At the DFT (r2SCAN) level, Ca1 Hf2 Ir3 (P4/mmm) shows a CIE L* of 74, a CIE 1976 a* coordinate of 6, a b* value of 15 and a CIELAB chroma C* of 16.

At the DFT (r2SCAN) level, B2 K3 Nb3 O12 (P31m) shows an absolute value of the nuclear quadrupole coupling constant of niobium of 20.4 MHz, a frequency of the uppermost Nb NQR line of 3.40 MHz, an electric field gradient Vzz at B of 2.42 ×10²¹ V/m², a ηQ(B) of 0.00, an absolute value of the nuclear quadrupole coupling constant of boron of 2.38 MHz and a frequency of the uppermost B NQR line of 1.19 MHz.